Calculated properties

tetragonal MgHg2CdTe4 (#121), N-on-Te substitution / DD-RSH-CAM / (+/−) level relative to the valence band maximum 0.31 eV / (+/−) level's depth below the conduction band minimum 1.11 eV
chalcopyrite CdGeP2 (#122), antisite P on the Ge sublattice / HSE (remark: further charges may be stable) / (+/−) level relative to the valence band maximum 1.55 eV / (+/−) level's depth below the conduction band minimum 0.12 eV
B1 MgSe, As-on-Se substitution / r2SCAN with HSE06 band edges (remark: further charges may be stable) / (3+/+) level relative to the valence band maximum 0.33 eV / (3+/+) level's depth below the conduction band minimum 2.33 eV / (+/0) level relative to the valence band maximum 0.47 eV / donor ionization energy (+/0) 2.19 eV / acceptor ionization energy (0/−) 0.95 eV / (0/−) level's depth below the conduction band minimum 1.71 eV
monoclinic HfO2 (P21/c), Ti on Hf's site next to interstitial H / r²SCAN / (+/0) level relative to the valence band maximum 2.92 eV / (0/2−) level relative to the valence band maximum 3.57 eV / (2−/3−) level relative to the valence band maximum 4.64 eV